Simulation summary

Cu20Fe2O13 (space group C2) by r²SCAN+U → bulk modulus 77 GPa
Li3CuTe2 (space group P-4m2, no. 115) by r²SCAN+rVV10 → volume 21.1 Å³ per atom
As2TeS2 (space group P21/c, no. 14) by r²SCAN+rVV10 → formation energy -0.12 eV per atom
NiV2Cl6 (space group R-3, no. 148) by r²SCAN+U (remark: the magnetic order is undecided) → largest atomic moment 2.49 μB, magnetisation 0.06 T, lead of parallel spins over the best other order -29 meV per magnetic atom
CrRuTe3 (space group Pmn21, no. 31) by r²SCAN+rVV10 → density 7.71 g/cm³, energy above competing phases 61 meV/atom, cohesive energy 3.95 eV/atom, states at Fermi level 0.19 per eV per atom
LiZn3PN4 (space group P-43m, no. 215) by HSE06 hybrid DFT → theoretical least direct gap 3.95 eV
LiNiMnO4 (space group Imma, no. 74) by r²SCAN+U → largest atomic moment 2.64 μB, magnetisation 0.70 T, lead of parallel spins over the best other order 4 meV per magnetic atom
BaMnTaO5 (space group P-1, no. 2) by r²SCAN+U → theoretical band gap 2.28 eV
CuAsO3 (space group Pnna, no. 52) by HSE06 hybrid DFT → theoretical band gap 2.22 eV
FeGaAl (space group I4mm, no. 107) by r2SCAN meta-GGA → formation energy -0.12 eV per atom
Ba4Be4Si19 (space group I-43m) by r2SCAN meta-GGA → volume 19.4 Å³ per atom
Sr4Nb3O10 (space group I4/mmm, no. 139) by r2SCAN meta-GGA → formation energy -3.08 eV per atom
Ti2Mn4NiAl3 (space group R-3m, no. 166) by DFT (PBEsol) → shear modulus 98 GPa, Young's modulus 247 GPa
Y2NiIr (space group P21/m, no. 11) by r2SCAN meta-GGA → volume 20.8 Å³ per atom
Fe11CuAl22 (space group P4mm, no. 99) by r2SCAN meta-GGA → density 4.91 g/cm³, energy above competing phases 21 meV/atom, cohesive energy 4.18 eV/atom, states at Fermi level 0.10 per eV per atom
Bi2FeO5 (space group P1, no. 1) by r²SCAN+U+rVV10 → volume 13.1 Å³ per atom
bilayer Ruddlesden-Popper Sr3Mo2O7, no spin by r²SCAN+rVV10 → density 5.89 g/cm³, cohesive energy 5.89 eV/atom, states at Fermi level 0.411 per eV per atom
SrScO2 (space group P21/m, no. 11) by r2SCAN meta-GGA → formation energy -3.15 eV per atom
Co2O(SO4) (space group C2/m, no. 12) by r2SCAN meta-GGA → theoretical band gap 0.84 eV
hexagonal pentatitanium trisilicide by r2SCAN meta-GGA → density 4.38 g/cm³, energy above competing phases -37 meV/atom, cohesive energy 5.48 eV/atom, states at Fermi level 0.49 per eV per atom; vs measured: density = 4.32 g/cm³ (hexagonal, X-ray density)
Mg4Mn3Ga3 (space group R3, no. 146) by r2SCAN meta-GGA → density 4.48 g/cm³, cohesive energy 2.63 eV/atom, states at Fermi level 0.422 per eV per atom
Sr2MnOS3 (space group P1) by r2SCAN meta-GGA → formation energy -1.98 eV per atom
La4SbO4I (space group Cmmm, no. 65) by r²SCAN+D4 → volume 22.6 Å³ per atom
NbFe2Au7 (space group P4/mmm, no. 123) by r2SCAN meta-GGA → volume 16.7 Å³ per atom
HfZr2C (space group R-3m, no. 166) by r2SCAN meta-GGA → volume 18.3 Å³ per atom
Ca3O2 (space group P63/mcm, no. 193) by r2SCAN meta-GGA → volume 18.7 Å³ per atom
Ni3Pt (space group P63/mmc) by r2SCAN meta-GGA → formation energy -0.06 eV per atom
Rb2SiP2 (space group Ibam, no. 72) by LAK → volume 29.7 Å³ per atom
NiSi2O5 (space group P1, no. 1) by r²SCAN+U → magnetic moment 0.00 μB per atom
Pb2InGaTe5 (space group Cm) by r²SCAN+rVV10 → volume 36.3 Å³ per atom
silicon(IV) fluoride (SiF4) (space group I-43m, no. 217), (110) facet by r2SCAN meta-GGA → surface energy 0.05 J/m²
ErFe3N4 (space group Cm, no. 8) by r2SCAN meta-GGA → volume 11.8 Å³ per atom